Calculated properties

A neutral W vacancy (next to 3 S and 3 Te) in W2SSeTe2 (P3m1) (24-atom cell, from the pure elements) was studied in HSE06 (remark: doubtful: it includes the strain energy of another functional's geometry), where its ΔEf equals 3.69 eV.

Within r²SCAN, neutral antisite silicon on the nickel sublattice in rhombohedral Ta2RuNiSi2 (R3m, No. 160) (24-atom host supercell, chemical potentials taken from the elemental phases) is found to have a ΔEf of 4.02 eV.

Within MACE-MPA-0 (machine-learned potential), a neutral vacancy on the arsenic sublattice (5-fold site) in tetragonal NpAs2 (P4/nmm, No. 129) (24-site supercell, μ_As at the As-rich limit) is found to have a ΔEf of 1.89 eV.

A neutral sulfur self-interstitial in monoclinic ordered Hf0.5Zr0.5S2 (C2/c, No. 15) (36-atom host supercell, chemical potentials taken from the elemental phases) was studied in optB88-vdW (remark: doubtful: it includes the strain energy of another functional's geometry), where its ΔEf equals 1.16 eV.